Computed values

Compound, Symmetry, Theory, Result
MgFe₂SnO₆, R3, r2SCAN+U, nearest neighbours (Fe–O) 1.95 Å; nearest neighbours (Sn–O) 2.03 Å; nearest neighbours (Mg–O) 2.05 Å
TiFe₂Pt₃, Pmmm, r2SCAN meta-GGA, reflectance (450 nm) 58 %; reflectance (550 nm) 60 %; reflectance (633 nm) 59 %; reflectance (650 nm) 59 %